Simulation summary

| compound | symmetry | case | functional | remark | mean distance to the nearest neighbour [Å] | distance between the film's outermost nuclei [Å] | shortest distance between two atoms [Å] |
|---|---|---|---|---|---|---|---|
| RuAsN | Pmn2$_{1}$ | (100) face, 8.5 Å thick layer | PBEsol | - | 1.941 | 7.291 | 1.884 |
| theta-CuAl$_{2}$ | I4/mcm | (101) face, 5.7 Å thick layer | PBE | - | 2.494 | 4.271 | 2.435 |
| HfAgRbTe$_{3}$ | P2$_{1}$/m | (010) face, 8.3 Å thick layer | PBEsol | - | 2.856 | 7.539 | 2.676 |
| TaNb2N3 | R32 | (10-10) surface, 7.4 Å film | PBE | - | 2.147 | 5.737 | 2.047 |
| Mo$_{2}$CrVN$_{4}$ | P$\bar{3}$m1 | (11$\bar{2}$0) face, 5.6 Å thick layer | PBE | doubtful | 1.964 | 4.180 | 1.855 |
| ordered W$_{0.25}$Mo$_{0.75}$N | P$\bar{6}$m2 | (11$\bar{2}$0) face, 7.1 Å thick layer | PBEsol | - | 2.084 | 5.539 | 2.027 |
| Sn$_{6}$Cu$_{2}$Au$_{3}$Co | P$\bar{3}$m1 | (10$\bar{1}$0) face, 10.8 Å thick layer | PBEsol | - | 2.611 | 9.701 | 2.413 |
| TaNbC2 | P4/mmm | (110) surface, 6.7 Å film | PBEsol | - | 2.149 | 4.616 | 2.071 |
| AlSrGe | P$\bar{6}$m2 | (11$\bar{2}$0) face, 6.4 Å thick layer | r²SCAN | - | 2.737 | 4.572 | 2.437 |
| gamma-CuTi | P4/nmm | (001) face, 11.7 Å thick layer | PBEsol | - | 2.559 | 9.857 | 2.524 |
| ordered Hf$_{0.5}$Ti$_{0.5}$Si$_{2}$ | Amm2 | (010) face, 7.2 Å thick layer | PBEsol | - | 2.491 | 5.974 | 2.377 |
| tetragonal TlSe | - | (101) face, 8.1 Å thick layer | r²SCAN | - | 2.747 | 6.273 | 2.495 |
| rock salt BaTe | Fm$\bar{3}$m | (110) face, 9.8 Å thick layer | PBEsol | - | 3.355 | 7.342 | 3.334 |
| In$_{2}$CTe | R3m | (11$\bar{2}$0) face, 5.9 Å thick layer | PBEsol | - | 2.328 | 4.729 | 2.116 |
| HfTiO4 | P21212 | (010) surface, 10.1 Å film | PBEsol | - | 1.890 | 9.263 | 1.799 |
| Zr$_{2}$CN | R$\bar{3}$m | (11$\bar{2}$0) face, 9.8 Å thick layer | PBEsol | - | 2.216 | 8.103 | 2.168 |